Calculated properties

Within r2SCAN+rVV10, MgRu2Te5 (Pmn21) is found to have a cell volume per atom of 24.6 A^3/atom.